First-principles data

With LDA on r²SCAN+rVV10 geometries, we obtain for a freestanding (001) film of orthorhombic TiO2 (brookite, space group Pbca) with a thickness of 6 cation layers (top and bottom surfaces each with 2 additional O bonded as peroxide per 50 Å² in-plane cell, indices in the 9.2 × 5.4 × 5.1 Å basis) (remark: not checked against measurements; these methods wrongly put other TiO2 phases below rutile) an energy relative to the bulk rutile (P42/mnm) phase and free O2 at 0 K of 314.7 meV per cation and an energy of the crystal that it was cut from relative to the bulk rutile (P42/mnm) phase of -31.7 meV per cation.